Task: estimate the r²SCAN0 result for Sr3Sc2O5Te (P4/mmm, No. 123).
Answer: theoretical direct gap E_g,dir 4.343 eV

Task: estimate the DFT-HSE06 result for MgZr3N (Pm-3m, No. 221).
Answer: ΔE_f -0.80 eV atom⁻¹

Task: estimate the DFT-HSE06 result for Tl2SCl4Br2 (I4/mmm, No. 139) (remark: doubtful: two programs disagree under PBEsol).
Answer: harmonic mean of the directional hole effective masses 1.917 mₑ

Task: estimate the DFT-PBEsol result for ScSn2TaO6 (Fm-3m, No. 225).
Answer: electron effective mass m* 0.24 mₑ

Q: What does rVV10 give for C (R-3m, No. 166) (+0.5% strain applied along the [0001] axis)?
A: The E(ε) − E(0) is 0.030 meV per atom and the σ (uniaxial, tension positive) is 0.206 GPa.

Q: What does MACE-MPA-0 (machine-learned potential) give for TiCr2Co9 (P4/mmm)?
A: The cell volume per atom is 11.2 Å³ per atom.

Q: What does sX-LDA give for Sc2SeTe2 (R-3m, No. 166) ((0001) plane strained biaxially by +2.4%, remaining dimensions unchanged)?
A: The theoretical E_g is 0.84 eV.

Task: estimate the MACE-MPA-0 (machine-learned potential) result for ScSbRu2O6 (C2/m, No. 12).
Answer: B_0 186 GPa

Task: estimate the PET-OMat-S (machine-learned potential) result for Zr2Mn3Al (R-3m, No. 166) (at 5 gigapascals).
Answer: cell volume per atom 14.5 Å³ per atom

Task: estimate the PET-MAD-S 1.6+D3(BJ) (machine-learned potential) result for CdHg2Te3 (Cmc21, No. 36).
Answer: ΔE_f -0.30 eV atom⁻¹

Task: estimate the DFT-r2SCAN result for Ag5Li3 (P4/mmm).
Answer: theoretical E_g 0.00 eV

Task: estimate the DFT-HSE06 result for UCoGe (P63/mmc).
Answer: theoretical E_g 0.00 eV
As measured, UCoGe (Pnma) has a band gap of 0 eV (a metal, no gap).